Calculated properties

With vdW-DF-cx, we obtain for TaNbNi2Si2 (Pmn21) (at 16 GPa) a N(E) within ~0.4 eV of E_F of 0.556 states/eV per atom.

Calculations on CaMgC2N4 (R-3m) with PBEsol yield a wavenumber of the lowest-lying optical phonon at the Brillouin zone centre (negative if imaginary) of 38.08 1/cm, an orientationally averaged electronic relative permittivity ε_r,∞ of 3.502, a directionally averaged long-wavelength refractive index of 1.871 and a birefringence (n_e − n_o) of 0.554.